| Crystal | Space group | Case | Theory | Result |
|---|---|---|---|---|
| CoNiSi₂Ti | No. 119 | - | PET-OMat-S (machine-learned potential) | cell volume per atom 12.9 Å³ per atom |
| B₄CoFe₃ | No. 6 | - | LDA | calculated energy band gap 0.00 eV |
| PdAuSn8 | C222 | +1.5% uniaxial strain along [010] | LDA | cell length a 6.373 Å; lattice constant b 11.61 Å; lattice constant c 6.404 Å; D_calc 8.779 g/cm³; mean NN distance 2.776 Å; shortest Pd–neighbor distance in the first coordination shell 2.768 Å |
| AlLi₂ | No. 63 | - | PBE | bulk modulus 33 GPa |